[HSE06] Sc3Ga2Al3P8 (No. 35), -1.6% equibiaxial strain in (001): calculated VBM–CBM gap = 1.57 eV
[HSE06] Ca2H3Br (No. 164): calculated lowest direct band-gap energy E_dir = 2.855 eV